DFT results

[r²SCAN] W2IrRu (I4/mmm): density of states within about 0.2 eV of the Fermi level = 0.718 states/eV per atom, mean Fermi velocity = 6.222 10⁵ m/s
[HSE06] Ir4P4Te3S (R3), -3% biaxial strain in the (0001) plane: lattice constant a = 8.117 Å, lattice constant c = 10.63 Å, density = 10.74 g/cm³, mean distance to the nearest neighbour = 2.363 Å, shortest distance from Ir to its first shell of neighbours = 2.325 Å, longest distance from Ir to its first shell of neighbours = 2.590 Å